Compound & Case & Functional & Remark & Integral formation energy per adsorbate at 4.1 nm⁻², NH3(g)/H2(g) references [eV] & Integral formation energy per adsorbate at 5.7 nm⁻², NH3(g)/H2(g) references [eV] & Integral formation energy per adsorbate at 8.1 nm⁻², NH3(g)/H2(g) references [eV] \\
\hline
NH2/η2-CuAl(001) (Al/Cu-terminated, b < c < a setting) & periodic surface cell of 1.23 square nanometres & optB88-vdW//rev-vdW-DF2 & not checked against measurements; the surface itself rearranges & -1.09 & -1.02 & -0.92 \\